DFT results

Compound, Case, Theory, Remark, Result
transition state of the gas-phase silylation Mo(CH2CHCH2)Cp(CO)2 + SiHCl3 → Mo(SiCl3)Cp(CO)2 + CH3CHCH2, singlet path, ωB97X-D3(BJ), -, abs(ν_imag) 908 cm-1; Mo···H separation in the additional bonding contact between the reactants 1.69 Å; Mayer bond order for the additional inter-reactant Mo-H bond 0.58; C···Si separation in the additional bonding contact between the reactants 3.02 Å; Mayer bond order for the additional inter-reactant C-Si bond 0.13; Σq_Hirshfeld (atoms of reactant 1) 0.23 e
the transition state of the gas-phase ligand exchange MoI4 + SiH3N(CH3)2 → Mo(N(CH3)2)I3 + SiH3I, triplet path, ωB97X-D3(BJ), -, abs(ν_imag) 90 cm-1; Σq_Hirshfeld (atoms of reactant 1) 0.02 e; fragment spin population of reactant 1 1.93
transition state for the gas-phase ligand-exchange reaction RuH2Cl2 + SiH4 → RuH3Cl + SiH3Cl, "singlet path, step 2 of 2", ωB97X-D3(BJ), -, abs(ν_imag) 225 cm-1; Ru···Si separation in the additional bonding contact between the reactants 2.40 Å; Mayer bond order for the additional inter-reactant Ru-Si bond 0.74; H···Si separation in the additional bonding contact between the reactants 1.94 Å; Mayer bond order for the additional inter-reactant H-Si bond 0.21; Σq_Hirshfeld (atoms of reactant 1) -0.02 e
"TS2 (Nb–O bond cleavage, Nb2O5 model cluster NbO(OH)2-ONbO(OH)2, aqueous HF + H3O⁺ etchant)", "3 further explicit waters, etchant at 1 mol/L, its parts already together, a path on which the metal first binds the new group; at this point: Nb-O breaks", B3LYP-D4/C-PCM, -, magnitude of the unstable-mode frequency 48 cm-1
the transition state of the gas-phase ligand exchange SiH(CH3)2(N(CH3)2) + SiH4 → SiH2(CH3)(N(CH3)2) + SiH3CH3, singlet path, ωB97X-D3(BJ), -, abs(ν_imag) 432 cm-1; interatomic distance of the additional Si···Si contact between the reactants 2.59 Å; Mayer bond index of the additional Si–Si bond between the reactant fragments 0.30; Σq_Hirshfeld (atoms of reactant 1) 0.08 e
transition state for the gas-phase ligand-exchange reaction ReF6 + BH3 → ReHF5 + BH2F, "doublet path, step 2 of 2", ωB97X-D3(BJ), -, abs(ν_imag) 138 cm-1; Σq_Hirshfeld (atoms of reactant 1) -0.10 e; fragment spin population of reactant 1 1.01
activated complex in the gas-phase protolytic reaction between SiF(CH3)3 and HF that yields SiF2(CH3)2 and CH4, singlet path, ωB97X-D3(BJ), -, abs(ν_imag) 880 cm-1; Si···H separation in the additional bonding contact between the reactants 1.80 Å; Mayer bond order for the additional inter-reactant Si-H bond 0.15; Σq_Hirshfeld (atoms of reactant 1) 0.12 e
transition state of the gas-phase ligand exchange Mo(CH2CHCH2)Cp(CO)2 + TiCl4 → MoCpCl(CO)2 + Ti(CH2CHCH2)Cl3, "singlet path, step 2 of 2", ωB97X-D3(BJ), -, abs(ν_imag) 79 cm-1; Mo···Cl separation in the additional bonding contact between the reactants 3.38 Å; Mayer bond order for the additional inter-reactant Mo-Cl bond 0.12; Σq_Hirshfeld (atoms of reactant 1) 0.32 e
the transition state of the gas-phase protolysis YCp3 + N2H4 → Y(NH2NH)Cp2 + CpH, singlet path, ωB97X-D3(BJ), -, abs(ν_imag) 1122 cm-1; Σq_Hirshfeld (atoms of reactant 1) -0.04 e
the transition state of the gas-phase ligand exchange MoH3Cl2 + SiH4 → MoH4Cl + SiH3Cl, doublet path, ωB97X-D3(BJ), -, abs(ν_imag) 130 cm-1; Mo···Si separation in the additional bonding contact between the reactants 3.10 Å; Mayer bond order for the additional inter-reactant Mo-Si bond 0.22; Σq_Hirshfeld (atoms of reactant 1) -0.01 e; fragment spin population of reactant 1 0.98
the transition state of the gas-phase oxidative addition Ru(cymene) + HBr → RuH(cymene)Br, singlet path; cymene: p-cymene, ωB97X-D3(BJ), spin-contaminated, abs(ν_imag) 539 cm-1; Σq_Hirshfeld (atoms of reactant 1) -0.12 e; absolute net spin density on the first-reactant fragment 0.02
transition state of the gas-phase ligand exchange MoO2(acac)2 + AlCl3 → MoO2(acac)Cl + Al(acac)Cl2, singlet path; acac: acetylacetonate, ωB97X-D3(BJ), -, abs(ν_imag) 61 cm-1; Σq_Hirshfeld (atoms of reactant 1) 0.26 e
transition state of the gas-phase reaction Hf(CH3O)(MeCp)2(CH3) + SiH(NH2)3 → HfH(MeCp)2(CH3) + Si(NH2)3(OCH3), singlet path; second reactant: a molecular model of a hydride on nitride; surface modeled: silicon nitride, ωB97X-D3(BJ), -, abs(ν_imag) 88 cm-1; Σq_Hirshfeld (atoms of reactant 1) 0.06 e
transition state for the gas-phase ligand-exchange reaction WH3Cl3 + SiH4 → WH4Cl2 + SiH3Cl, singlet path, ωB97X-D3(BJ), -, abs(ν_imag) 261 cm-1; W···Si separation in the additional bonding contact between the reactants 3.06 Å; Mayer bond order for the additional inter-reactant W-Si bond 0.22; Σq_Hirshfeld (atoms of reactant 1) -0.05 e
the transition state of the gas-phase ligand exchange SiF4 + SiCl4 → SiClF3 + SiCl3F, singlet path, ωB97X-D3(BJ), -, abs(ν_imag) 92 cm-1; Σq_Hirshfeld (atoms of reactant 1) -0.12 e
the first transition state in the aqueous cleavage of the Si-N bond of Si(NH2)2-NH in the ring Si(NH2)2NH(SiH2NH) (a cluster model of silicon nitride) by water (helped by H3PO4), "3 further explicit waters, etchant at 1 mol/L, associative path; at this point: Si-O forms", B3LYP-D4/C-PCM, -, magnitude of the unstable-mode frequency 59 cm-1; angle between the forming bond and the leaving-group bond 166 degrees
transition state of OH⁻-mediated Sc-O bond scission in Sc(OH)F(H2O)-OSc(OH)2(H2O) (a Sc2O3 cluster model) in aqueous solution, "3 further explicit waters, etchant at 1 mol/L, hydrolysis; at this point: Sc-O breaks", B3LYP-D4/C-PCM, -, magnitude of the unstable-mode frequency 74 cm-1
first-order saddle point along the gas-phase abstraction path from RhH(CO)4 + CF3 to Rh(CO)4 + CHF3, doublet path, ωB97X-D3(BJ), -, abs(ν_imag) 49 cm-1; Σq_Hirshfeld (atoms of reactant 1) -0.01 e; fragment spin population of reactant 1 0.12
activated complex in the gas-phase protolytic reaction between WOCl3F and HCl that yields WOCl4 and HF, singlet path, ωB97X-D3(BJ), -, abs(ν_imag) 414 cm-1; Σq_Hirshfeld (atoms of reactant 1) 0.05 e
transition state of the gas-phase ligand exchange Ni(CH2CHCH2)Cp + In(CH3)3 → Ni(CH3)Cp + In(CH2CHCH2)(CH3)2, singlet path, ωB97X-D3(BJ), -, abs(ν_imag) 206 cm-1; Ni···In separation in the additional bonding contact between the reactants 2.56 Å; Mayer bond order for the additional inter-reactant Ni-In bond 0.23; C···In separation in the additional bonding contact between the reactants 2.86 Å; Mayer bond order for the additional inter-reactant C-In bond 0.17; Σq_Hirshfeld (atoms of reactant 1) 0.01 e
the transition state of the gas-phase ligand exchange WBr5 + SiH3N(CH3)2 → W(N(CH3)2)Br4 + SiH3Br, doublet path, ωB97X-V, -, abs(ν_imag) 159 cm-1; Σq_Hirshfeld (atoms of reactant 1) 0.00 e; fragment spin population of reactant 1 0.99
transition state of the gas-phase protolysis Ru(CH2CHCH2)2(cod) + HCl → Ru(CH2CHCH2)(cod)Cl + CH3CHCH2, "singlet path, step 2 of 2; cod: 1,5-cyclooctadiene", ωB97X-D3(BJ), -, abs(ν_imag) 146 cm-1; Σq_Hirshfeld (atoms of reactant 1) 0.57 e
transition state of the gas-phase addition Mo((CH3)3CN)2(N(CH3)2)2 + SiH4 → MoH(SiH3NC(CH3)3)((CH3)3CN)(N(CH3)2)2, singlet path, ωB97X-D3(BJ), -, abs(ν_imag) 167 cm-1; Mo···Si separation in the additional bonding contact between the reactants 2.84 Å; Mayer bond order for the additional inter-reactant Mo-Si bond 0.20; Σq_Hirshfeld (atoms of reactant 1) 0.24 e
transition state of the gas-phase ligand exchange Sn(N(CH3)2)4 + Si2H6 → SnH(N(CH3)2)3 + CH3N(CH3)SiH2SiH3, singlet path, ωB97X-D3(BJ), -, abs(ν_imag) 87 cm-1; Sn···Si separation in the additional bonding contact between the reactants 3.04 Å; Mayer bond order for the additional inter-reactant Sn-Si bond 0.14; Σq_Hirshfeld (atoms of reactant 1) 0.21 e
the transition state of the gas-phase abstraction MoHCp(CO)3 + CH3 → MoCp(CO)3 + CH4, doublet path, ωB97X-D3(BJ), -, abs(ν_imag) 156 cm-1; Σq_Hirshfeld (atoms of reactant 1) -0.02 e; fragment spin population of reactant 1 0.15
transition state of the gas-phase oxidative addition Rh(hfac)(CO)2 + CH3OH → RhH(CH3O)(hfac)(CO)2, singlet path; hfac: hexafluoroacetylacetonate, ωB97X-D3(BJ), -, abs(ν_imag) 1222 cm-1; Σq_Hirshfeld (atoms of reactant 1) 0.14 e
transition state of the gas-phase protolysis MgCp2 + HCOOH → Mg(HCOO)Cp + CpH, singlet path, ωB97X-D3(BJ), -, abs(ν_imag) 1207 cm-1; Σq_Hirshfeld (atoms of reactant 1) 0.11 e
activated complex in the gas-phase protolytic reaction between TiCl3F and HF that yields TiCl2F2 and HCl, singlet path, ωB97X-D3(BJ), -, abs(ν_imag) 539 cm-1; Σq_Hirshfeld (atoms of reactant 1) 0.02 e
activated complex in the gas-phase protolytic reaction between TiBr3Cl and HCl that yields TiBr2Cl2 and HBr, singlet path, ωB97X-D3(BJ), -, abs(ν_imag) 472 cm-1; Σq_Hirshfeld (atoms of reactant 1) -0.04 e
transition state of the oxygen-transfer reaction Mo(CH2CHCHCH2)2 + N2O → MoO(CH2CHCHCH2)2 + N2 in the gas phase, singlet path, ωB97X-D3(BJ), -, abs(ν_imag) 201 cm-1; Mo–N bond length for the shorter additional bond between the two reactants 1.93 Å; Mo–N Mayer bond order (shorter extra bond linking the reactants) 0.77; Mo···N separation in the longer of the additional bonds joining the reactants 2.70 Å; Mo-N Mayer bond index for the longer of the additional bonds between the reactant fragments 0.53; Σq_Hirshfeld (atoms of reactant 1) 0.46 e
transition state for the gas-phase addition reaction MoOCl3 + HI → Mo(OH)Cl3I, doublet path, ωB97X-D3(BJ), -, abs(ν_imag) 1400 cm-1; Σq_Hirshfeld (atoms of reactant 1) -0.01 e; fragment spin population of reactant 1 0.99
the transition state of the gas-phase ligand exchange ReF6 + Al(CH3)2Cl → ReClF5 + Al(CH3)2F, "doublet path, step 2 of 2", ωB97X-D3(BJ), -, abs(ν_imag) 107 cm-1; Σq_Hirshfeld (atoms of reactant 1) -0.12 e; fragment spin population of reactant 1 0.96